First-principles data

Calculations on Dy2PtAu3In2 [Pn-3m] with DFT-PBE (remark: 4f moments left out) yield a net magnetization of 0.00 μ_B/atom. With DFT-r2SCAN, we obtain for Sc2CSe [R-3m] a net magnetization of 0.00 μ_B/atom.